{"compound": "Pd₈SnSi₂", "space_group": "C2/m, no. 12", "method": "r²SCAN", "volume [Å³/atom]": 15.2}
{"compound": "Y₆BiSb₂Se₃", "space_group": "C2/m, no. 12", "method": "r2SCAN+rVV10", "electrons per atom (filled shells, Y 4d)": 2.1, "electrons per atom (filled shells, Bi 6s)": 1.6, "band centre from the Fermi level (filled shells, Bi 6s) [eV]": -11.49, "electrons per atom (filled shells, Bi 6p)": 3.8, "band centre from the Fermi level (filled shells, Bi 6p) [eV]": -2.81, "electrons per atom (filled shells, Sb 5s)": 1.5}
{"compound": "C₈H₆O₃W", "space_group": "P2₁/c, no. 14", "method": "r2SCAN+rVV10", "calculated least direct gap with spin-orbit coupling [eV]": 3.60}
{"compound": "EuNp₄N₅", "space_group": "R3̄m, no. 166", "method": "r²SCAN", "formation energy [eV/atom]": -1.53}
{"compound": "La₄AsTe₂S", "space_group": "P2/m, no. 10", "method": "r2SCAN+rVV10", "band centre from the Fermi level (filled shells, S 3p) [eV]": -4.66}
{"compound": "CsNF₆", "space_group": "R3̄m, no. 166", "method": "HSE06", "calculated band gap [eV]": 4.54}
{"compound": "bismuth bromide", "space_group": "C2/m, no. 12", "method": "r2SCAN shifted to the HSE06 gap+SOC", "calculated onset above band gap [eV]": 0.00, "onset of direct absorption at 10 per μm [eV]": 2.86, "direct absorption at 589 nm [per μm]": 0.00, "efficiency of an ideal solar cell 0.5 μm thick by direct absorption [%]": 11.5}
{"compound": "CrP₄O₁₂", "space_group": "P1̄, no. 2", "method": "r2SCAN+U", "other spins edge below the valence band top [eV]": 0.59, "other spins edge above the conduction band bottom [eV]": 0.73}
{"compound": "SO3", "space_group": "P21/c", "method": "r2SCAN+rVV10 shifted to the HSE06 gap", "onset of direct absorption at 1 per μm [eV]": 8.09, "calculated onset above band gap [eV]": 0.60, "onset of direct absorption at 10 per μm [eV]": 8.50, "direct absorption at 589 nm [per μm]": 0.00, "efficiency of an ideal solar cell 0.5 μm thick by direct absorption [%]": 0.0}
{"compound": "thiospinel CuHf₂S₄", "method": "r²SCAN", "remark": "metallic, and in good metals electrons carry most of the heat", "bulk over shear modulus": 2.66, "longitudinal sound speed [km/s]": 4.72, "transverse sound speed [km/s]": 2.36, "mean sound speed [km/s]": 2.65, "Debye temperature [K]": 293, "minimum lattice thermal conductivity [W/(m K)]": 0.72}
{"compound": "Sc₂AgSi₂", "space_group": "P4/mbm, no. 127", "method": "r²SCAN", "reflectance (450 nm) [%]": 48, "reflectance (550 nm) [%]": 49, "reflectance (633 nm) [%]": 47, "reflectance (650 nm) [%]": 47}
{"compound": "Li₂CrTiS₄", "space_group": "P2/m, no. 10", "method": "r²SCAN", "site moments (Cr) [μB]": 2.66, "site moments (Ti) [μB]": -0.69}
{"compound": "Nb₈Pd", "space_group": "I4/mmm, no. 139", "method": "r²SCAN", "permittivity at 633 nm (ε1)": -10, "permittivity at 633 nm (ε2)": 25}
{"compound": "MgPdAu₂", "space_group": "I4̄m2, no. 119", "method": "r²SCAN", "quadrupole coupling size (Pd) [MHz]": 70.0, "highest NQR line (Pd) [MHz]": 21.0}
{"compound": "Sc₂In₃UTe₆", "space_group": "C2/m, no. 12", "method": "r2SCAN+rVV10", "field gradient Vzz (Sc) [×10²¹ V/m²]": -0.52, "field gradient's asymmetry (Sc)": 0.72, "quadrupole coupling size (Sc) [MHz]": 2.75, "highest NQR line (Sc) [MHz]": 0.558}
{"compound": "BiCu₂GaSe₄", "space_group": "I4̄2m, no. 121", "method": "r2SCAN+rVV10", "electrons per atom (filled shells, Bi 6s)": 2.0, "band centre from the valence band top (filled shells, Bi 6s) [eV]": -11.02, "electrons per atom (filled shells, Bi 6p)": 2.3, "electrons per atom (filled shells, Cu 3d)": 9.8, "band centre from the valence band top (filled shells, Cu 3d) [eV]": -1.89, "electrons per atom (filled shells, Ga 4s)": 1.1}
{"compound": "C₁₂H₂₈N₆NiS₂", "space_group": "P1̄, no. 2", "method": "r2SCAN+rVV10", "shear modulus [GPa]": 5.6, "Young's modulus [GPa]": 14.5, "Poisson ratio": 0.30, "density [g/cm³]": 1.51, "hydrostatic bulk modulus [GPa]": 11.4, "universal anisotropy index": 1.8}
{"compound": "Y2PCl2", "space_group": "P-3m1", "method": "r2SCAN+rVV10", "states at the Fermi level per eV per atom of its element (Y 4d)": 0.51, "states at the Fermi level per eV per atom of its element (P 3p)": 0.051, "states at the Fermi level per eV per atom of its element (Cl 3p)": 0.037}
{"compound": "Y7BiSe5", "space_group": "Cmcm", "method": "r2SCAN+rVV10", "net spin moment (with spin-orbit coupling) [μB per formula unit]": 0.84}
{"compound": "CaPuTiO₆", "space_group": "P3̄1c, no. 163", "method": "r²SCAN", "hole mass (in the ab plane) [m_e]": 13, "hole mass (along c) [m_e]": 44}
{"compound": "Na4ScSbO6", "space_group": "C2", "method": "r²SCAN", "electron mass (at 10° from a) [m_e]": 0.44, "electron mass (along b) [m_e]": 0.45, "electron mass (at 10° from the normal to the ab plane) [m_e]": 0.63}
{"compound": "Rb3AcPu2S6", "space_group": "C2/m", "method": "HSE06", "calculated band gap [eV]": 2.26}
{"compound": "Er2CuGe6", "space_group": "Amm2", "method": "r²SCAN", "electrons per atom (filled shells, Er 5d)": 2.3, "band centre from the Fermi level (filled shells, Er 5d) [eV]": -3.09, "electrons per atom (filled shells, Cu 3d)": 9.7, "band centre from the Fermi level (filled shells, Cu 3d) [eV]": -4.51, "electrons per atom (filled shells, Ge 4s)": 1.4, "band centre from the Fermi level (filled shells, Ge 4s) [eV]": -8.91}
{"compound": "Ag₅CuF₈", "space_group": "I4̄, no. 82", "method": "r²SCAN", "formation energy [eV/atom]": -1.34}